{"compound": "Cu3AsS4", "space_group": "I-42m", "system": "Bi substituting for S, 1 in 16", "method": "PBEsol", "mean density of states in a window of roughly ±0.4 eV centred on E_F [states/eV per atom]": 0.337}
{"compound": "ZrCo2P2", "space_group": "I4/mmm", "system": "(100) surface, 3.7 Å film", "method": "r2SCAN", "mean density of states in a window of roughly ±0.2 eV centred on E_F [states/eV per atom]": 0.752, "spin polarisation of the electronic states near the Fermi level [%]": -0.07, "maximum local spin moment [μ_B]": 0.054}
{"compound": "Sn2AuPdSr", "space_group": "No. 129", "system": "(100)-oriented surface, 9.3 Å thick layer", "method": "HSEsol", "remark": "doubtful: it includes the strain energy of another functional's geometry", "surface energy γ [J/m^2]": 0.9}
{"compound": "Al2AsSb", "space_group": "C2/m", "system": "Si substituting for Sb, 1 in 18", "method": "PET-OMat-S (machine-learned potential)", "substitution energy [eV]": 0.6}
{"compound": "ZrHf7C4S2O2", "space_group": "No. 6", "method": "SevenNet-l3i5 (machine-learned potential)", "speed of sound (shear waves, polycrystal) [km s⁻¹]": 2.521, "Debye temperature from elastic constants [K]": 351.0}
{"compound": "BiMg5Ga2", "space_group": "No. 139", "method": "LAK", "remark": "doubtful: it includes the strain energy of another functional's geometry", "ΔE_f [eV/atom]": 0.0}
{"compound": "Mg2RuPt9", "space_group": "P4/mmm", "system": "neutral B interstitial, 24-atom cell, from the pure elements", "method": "HSE06", "remark": "doubtful: it includes the strain energy of another functional's geometry", "defect formation enthalpy ΔH_f [eV]": -0.1}
{"compound": "Hf3TiS7Se", "space_group": "Cm", "system": "Bi substituting for Hf (next to 4 S and 2 Se), 1 in 9", "method": "r2SCAN+D3(BJ)", "calculated max. energy gap near E_F [eV]": 0.781, "calculated energy separation between the highest filled and lowest empty states [eV]": 0.000}
{"compound": "Ni3Sn-type Pt3U", "system": "(0001)-oriented surface, 5.0 Å thick layer", "method": "PBEsol+SOC", "remark": "doubtful", "total magnetic moment per atom [μ_B/atom]": 0.3}
{"compound": "AlY2", "space_group": "No. 62", "system": "(010)-oriented surface, 10.1 Å thick layer", "method": "BEEF-vdW", "surface energy γ [J/m^2]": 1.2}
{"compound": "Ag2W5", "space_group": "No. 12", "system": "(110)-oriented surface, 13.1 Å thick layer", "method": "HISS", "remark": "doubtful: it includes the strain energy of another functional's geometry", "surface energy γ [J/m^2]": 3.1}
{"compound": "Cu4Si2Se5S", "space_group": "Cm", "method": "HSE06", "ρ [g/cm^3]": 4.990, "nearest-neighbor distance averaged over all atoms [Å]": 2.284, "length of lattice vector a [Å]": 6.706, "lattice parameter b [Å]": 11.59, "unit-cell edge length c [Å]": 6.315, "β (conventional cell) [deg]": 90.58}
{"compound": "Ba8Sb5Te", "space_group": "No. 82", "system": "V_Sb[0] center (site 2 of 2), cell size N_atoms = 28", "method": "HSE06", "remark": "doubtful: the average over energy may be far from the value at the Fermi level itself, and can even change the other way", "mean density of states in a window of roughly ±0.4 eV centred on E_F [states/eV per atom]": 0.100}
{"compound": "AuKCl2", "space_group": "No. 12", "system": "(100)-oriented surface, 16.3 Å thick layer", "method": "HISS+SOC", "E_vac − E_VBM [eV]": 7.6}
{"compound": "scandium oxyiodide (ScOI)", "system": "F_O center (site 2 of 2) in a sheet, 1 in every 8 substituted", "method": "r2SCAN+D3(BJ)-ATM", "work function [eV]": 3.6}
{"compound": "ordered Ge0.5Si3.5C", "space_group": "No. 8", "method": "PBEsol", "mean density of states in a window of roughly ±0.4 eV centred on E_F [states/eV per atom]": 0.120}